CH2CHO(ads) → CH2CO(ads) + H(ads) on the Cu(111) surface by harmonic transition-state theory on r2SCAN+rVV10//rev-vdW-DF2 (remark: the same calculation in rev-vdW-DF2 missed its lab check on barriers) => log10 of the forward rate constant in s⁻¹ (200 °C) 2.5, log10 of the forward rate constant in s⁻¹ (300 °C) 4.5, log10 of the forward rate constant in s⁻¹ (400 °C) 6.0, log10 of the backward rate constant in s⁻¹ (300 °C, per site at unit coverages) 9.3
Si (silicon) [Fd-3m], ordered Be-for-Si substitution (1 per 16 Si sites), F-43m Si15Be cell, zero net charge, (111)[11-2] shear deformation with all other strains free to relax by DFT-r2SCAN => strain energy (at 1.4% shear strain) 0.5 meV/atom, strain energy (at 3.5% shear strain) 2.7 meV/atom, strain energy (at 7% shear strain) 10.7 meV/atom, strain energy (at 10.5% shear strain) 24.3 meV/atom, strain energy (at 14% shear strain) 43.6 meV/atom, strain energy (at 17.5% shear strain) 68.5 meV/atom
diamond-cubic germanium [Fd-3m], substitutional Cu, total magnetic moment 1 μB for q = 0 and 2 μB for q = -1 by DD-r2SCAN (remark: the spin is unsure; depends on the cell's size; such barriers missed their lab check, and real ones can be far lower) => Marcus capture barrier (hole capture at charge -1) 0.17 eV
cerium-doped ZrO2 in the polar Pca2_1 phase, Ce on 6.25% of cation sites, (111) film, equibiaxial strain +2%, one SQS realization, cell contents Zr30Ce2O64 by r2SCAN+rVV10 => mean Born effective charge of Ce 5.50 e, mean Born effective charge of Zr 5.40 e, mean Born effective charge of O -2.70 e
C2/m β-Ga2O3 with 2.5% Ta substitution on the Ga sublattice (9.5×10²⁰ dopants/cm³), neutral impurity under periodic boundary conditions, site surrounded by 6 O, cell held at the undoped r2SCAN lattice, without spin-orbit coupling by TASK on r2SCAN geometries (remark: not checked against measurements) => computed mean energy of the majority-spin Ta d level in the gap (above the valence band edge) 3.65 eV, computed bottom of the majority-spin Ta d level in the gap (above the valence band edge) 3.64 eV, computed top of the majority-spin Ta d level in the gap (above the valence band edge) 3.66 eV, filling of the majority-spin Ta d level in the gap 100 %, share on Ta of the majority-spin Ta d level in the gap 78 %
the gas-phase dissociation SiI(NMe2)3 → Si(NMe2)3 + I by ωB97M-V//ωB97X-D3(BJ) (remark: not checked against measurements) => bond dissociation energy at 0 K 3.61 eV
amorphous SiO2 surface bearing 4.1 OH groups per nm², reaction O-[C4H12NSi]* + AlMe3 → O-AlMe2* + [C4H12NSi]Me (AlMe3 = trimethylaluminium) at a full inhibitor layer of bis(dimethylamino)dimethylsilane (bound by SiMe2(NMe2)2 + H* → SiC4H12N* + C2H7N; 2.1 per nm²), less one molecule per cell,, surface cell area 1.45 nm² by r2SCAN+rVV10 (remark: one patch of a glass that a learned potential made; the reference layer relaxed to a lower form; the slab has a lower form) => reacting Si-C distance at the transition state 2.19 Å, reacting Al-O distance at the transition state 1.87 Å, reacting Si-O distance at the transition state 2.01 Å, reacting Al-C distance at the transition state 2.13 Å
bare C54 TiSi2(001) surface, reaction Ru(chd)(CO)3 → Ru(chd)(CO)2* + CO* (with further changes of bonds; Ru(chd)(CO)3 = tricarbonyl(1,3-cyclohexadiene)ruthenium), surface cell area 1.57 nm² by optB88-vdW//r2SCAN+rVV10 (remark: r2SCAN+rVV10 missed its lab check on barriers; other bonds change too; the slab has a lower form) => transition-state energy (relative to the separated reactants) -2.18 eV
TaSi2 [P6222], randomly placed Si atoms on Ta sites, 5.8 per 100 lattice sites, or 17% of the Ta sites, atoms at rest, averaged over directions by LDA + Kubo-Greenwood on PBEsol geometries (remark: not checked against measurements; many defects may have changed form on relaxing) => residual resistivity 163 μΩ cm, residual resistivity per defect concentration 28 μΩ cm per % of sites
reaction Ru(cymene)(tmm)(g) + 28 O3(g) → Ru(s) + 14 CO2(g) + 10 H2(g) + 28 O2(g), cymene: p-cymene, tmm: trimethylenemethane by RPBE//rev-vdW-DF2 (remark: this method missed its lab check, putting depositions too far uphill) => electronic reaction energy -95.67 eV, reaction free energy with each gas at 1 bar (200 °C) -111.83 eV, reaction free energy with each gas at 1 bar (300 °C) -114.92 eV, reaction free energy with each gas at 1 bar (400 °C) -117.99 eV
interstitial chlorine in amorphous indium gallium zinc oxide (In:Ga:Zn = 1:1:2), site where it sits as a chloride ion in charge state -1, Cl bonded to two Zn atoms at 2.31 and 2.62 Å, EF at the CBM, relative to ½Cl2 by DFT-HSE06 (remark: a learned potential made the glass; not checked against measurements; one site in one model) => formation energy (charge -1) -0.95 eV
gas-phase ion-pair formation e⁻ + AlMe(tBu) → AlMe⁺ + tBu⁻ + e⁻ by ωB97M-V//ωB97X-D3(BJ) (remark: not checked against measurements) => thermochemical threshold energy at 0 K 9.07 eV
one Cl atom replacing one O atom in amorphous In-Ga-Zn oxide (In:Ga:Zn atomic ratio 4:1:1), on O site, pre-defect bond distances 2.02 Å to Zn and 2.16/2.16/2.39 Å to In, EC − EF = 0, w.r.t. ½Cl2 and ½O2 by DFT-r2SCAN (remark: a learned potential made the glass; not checked against measurements; one site in one model; in a larger cell the conduction band may take its electrons) => formation energy (charge -1) 3.02 eV
aqueous conversion of [Ta(NO2)(OH)4(H2O)] (distorted octahedral, singlet, ligand bound by 1 O) to [Ta(NO2)(OH)4(H2O)] (pentagonal bipyramidal, singlet, ligand bound by 2 O), ligand, in any protonation state: nitrite by LC-ωPBE-D3(BJ)/SMD//B3LYP-D4 with no outer waters (remark: not checked against measurements) => standard Gibbs energy change at 25 °C 5.6 kJ/mol
V_O + Cl near the interface of a-SiO2 on a-InGaZnO4, 0.3 Å deep in a-SiO2, measured from interface 1 by DFT-r2SCAN (remark: one site in one model; shallow levels aren't counted) => stable charge across the gap of amorphous InGaZnO4 1 e
Hf0.5Zr0.5O2:(Lu,Ta) in the polar Pca2₁ phase, on 3.12% and 3.12% of cation sites respectively, σ = 0, Hf15Zr15LuTaO64 SQS (one configuration), monodomain, direction 1 = longest axis, direction 3 = +P defined from the fluorite structure by DFT-HSE06 (remark: not checked against measurements) => elastic constant C44 94 GPa, elastic constant C55 86 GPa, elastic constant C66 128 GPa
Bi adatom on a free-standing 1H-NbS2 monolayer containing a single top-layer S vacancy, where the adatom comes to rest after approaching the upper face by rev-vdW-DF2 (remark: the same calculation in r2SCAN+rVV10 missed its lab check) => height above the sheet's mid-plane 2.44 Å
gaseous ZnF(NH2)⁻, doublet, anion of: amidofluorozinc by ωB97X-D3(BJ) => Zn-F distance 1.889 Å, Zn-N distance 1.936 Å, F-Zn-N angle 120 degrees
amorphous indium gallium zinc oxide with an atomic ratio of In:Ga:Zn = 2:1:1, Zn atom (bonded to 4 O and 1 H; to 4 O without the defect; 1.88 Å from the defect) at an O vacancy holding one H (charge -1; as H on metal; the missing O was bonded to 3 In and 1 Zn; nearest metals In at 2.0 Å, In at 2.1 Å, Zn at 2.3 Å, In at 2.5 Å and Zn at 3.3 Å) by DFT-r2SCAN (remark: not checked against measurements; a learned potential made the glass; it may ionize in a larger cell; metals trap two of the electrons, and in HSE06 such forms are almost never as stable as charge +1; includes a lasting rearrangement of the glass; without the cell's charged background, about 0.2 eV higher per unit of positive charge; with the core hole its sign may differ) => initial-state Zn 1s binding-energy shift (relative to its element's mean in the defect-free film) 0.50 eV, initial-state Zn 1s binding-energy shift (relative to the same atom without the defect) 0.28 eV
aqueous cleavage of the Zn-O bond of Zn(OH)(H2O)2-OZn(OH)(H2O)2 (a cluster model of an oxide of In, Ga, Zn or Sn, such as IGZO or ITO) by F⁻, extra explicit waters: 3, etchant: 1 M, path: new group binds to the metal first by r2SCAN-D4/SMD//B3LYP-D4 (remark: this method missed its lab check; includes the metal's uptake of water; the metal may hold too few waters; forms with a further bridge, which can be much lower, were left out) => Gibbs energy of the reactant complex relative to the separated reactants (25 °C) -13.1 kJ/mol, Gibbs energy of the first transition state relative to the separated reactants (Zn-F forms, 25 °C) 9.1 kJ/mol, Gibbs energy of the intermediate relative to the separated reactants (with the bond whole and a new group other than water on the metal, 25 °C) -14.0 kJ/mol, Gibbs energy of the second transition state relative to the separated reactants (Zn-O breaks, 25 °C) 15.5 kJ/mol, Gibbs energy of the product complex relative to the separated reactants (25 °C) -2.2 kJ/mol
TaN [P-6m2], WC-type structure, in shear on (10-10) along [-12-10], other stresses relaxed by DFT-r2SCAN => lowest phonon frequency (over a small supercell's wavevectors without the translations, negative if imaginary, at 24.5% shear strain) 2.83 THz
organosilicate glass (SiCOH) with two methyl groups to three Si (modelled as Si27C18O45H54), reaction Si-CH3 + H2 → Si-H + CH4 of one molecule with one Si-CH3 bond, lowest found in a search over such bonds by PBE0-D3(BJ) on r2SCAN+rVV10 geometries (remark: barely checked against measurements; the glass is a bond-switching model; probably about 0.2 eV too low, to judge by coupled cluster on molecules) => transition-state energy (relative to the free gas and the empty glass) 2.83 eV
tantalum and nitrogen co-doped monoclinic Hf0.5Zr0.5O2 (P21/c) with cation-site and anion-site dopant fractions of 6.25% and 3.12% respectively, zero pressure, one Hf15Zr15Ta2O62N2 SQS by r2SCAN+rVV10 (remark: not checked against measurements) => shortest edge of the pseudocubic cell 5.106 Å, middle edge of the pseudocubic cell 5.189 Å, longest edge of the pseudocubic cell 5.285 Å
wurtzite GaN with compensating vacancies on 2.08% of the cation sites and compensating vacancies on 2.08% of the N sites, stress-free, Ga47N47 cell by DFT-HSE06 (remark: the same calculation in r2SCAN+rVV10 missed its lab check) => optical permittivity perpendicular to c 5.13, optical permittivity along c 5.22
the aqueous cleavage of the Sn-O bond of Sn(OH)3-OSi(OH)3 (a cluster model of a silicate of Sn) by H3PO4, 3 further explicit waters, etchant at 1 mol/L, a path on which the metal first binds the new group by r2SCAN-D4/SMD//B3LYP-D4 (remark: this method missed its lab check; the vibrations don't confirm a saddle; the metal has fewer neighbors than in many solids, so may react far more easily than its film; the metal may hold too few waters; ωB97M-V's barriers on metals are below measured ones; forms with a further bridge, which can be much lower, were left out) => Gibbs energy barrier at 25 °C (largest rise from the reactants or any minimum reached first) 53.9 kJ/mol, log10 of the Eyring rate per bond in s⁻¹ (25 °C, 1 mol/L of etchant) 3.3
an isolated pair of neutral Ni atoms, lowest electronic state found, classical scattering by the repulsive part of the potential, by centre-of-mass energy by scalar-relativistic PBE0 (remark: not checked against measurements) => momentum-transfer cross section (at 100 eV) 3.24 Å², momentum-transfer cross section (at 300 eV) 2.03 Å², momentum-transfer cross section (at 1000 eV) 1.08 Å², momentum-transfer cross section (at 3000 eV) 0.572 Å²
CH3C(C)O/RuAl(100) (Al-terminated) by r2SCAN+rVV10//rev-vdW-DF2 (remark: the same calculation in rev-vdW-DF2 missed its lab check) => formation energy (against CH4(g), H2O(g) and H2(g)) 2.82 eV
amorphous indium gallium zinc oxide with an atomic ratio of In:Ga:Zn = 10:1:1, In atom (neighbours O at 2.10, 2.14, 2.14 and 2.21 Å; H at 1.80 Å; nearest metal In at 3.32 Å; 1.8 Å from the defect) at an O vacancy holding one H (charge -1; as H on metal; the missing O was bonded to 4 In; nearest metals In at 1.7 Å, In at 1.9 Å, In at 2.2 Å, In at 3.1 Å and In at 3.7 Å) by LAK ΔSCF on r2SCAN geometries (remark: not checked against measurements; a learned potential made the glass; it may ionize in a larger cell; metals trap two of the electrons, and in HSE06 such forms are almost never as stable as charge +1; without the cell's charged background, about 0.2 eV higher per unit of positive charge) => core-level In 3d binding-energy shift (relative to its element's mean in the defect-free film) 0.15 eV
Ti-doped m-Hf0.5Zr0.5O2 (P21/c), 12.5 cat% Ti, zero pressure, one Hf14Zr14Ti4O64 SQS by HSE06 on r2SCAN+rVV10 geometries (remark: not checked against measurements) => energy relative to the polar Pca21 phase -69.3 meV per formula unit
an antiparallel bilayer of boron phosphide on MoS2 in AbA Cb stacking, sites lettered from the bottom, anions in capitals, strained to a common lattice by r2SCAN+rVV10 (remark: not checked against measurements) => energy relative to AbA Ba stacking -25.38 meV per unit cell, interlayer spacing between the facing atomic planes 3.362 Å, electrostatic potential step (vacuum above minus below) 246.6 mV, interlayer shear mode of rigid layers 28.8 cm-1, interlayer breathing mode of rigid layers 57.1 cm-1, electron transfer from the lower layer to the upper -9.69 ×10¹² cm⁻²
gaseous NiCl2(AsH3), name: (arsine)dichloronickel by ωB97M-V//ωB97X-D3(BJ) (remark: not checked against measurements; spin-contaminated) => vertical ionization energy 9.82 eV
amorphous InGaZnO4 of low density (5.24 g/cm³), O atom (bonded to 3 In; 2.66 Å from the defect) at interstitial H (charge +1; as a hydroxyl; nearest metals In at 2.6 Å, In at 2.7 Å, In at 2.7 Å, Zn at 2.7 Å and Zn at 3.6 Å) by LAK on r2SCAN geometries (remark: such values missed their lab check; a learned potential made the glass) => quadrupole coupling C_Q of ¹⁷O -4.44 MHz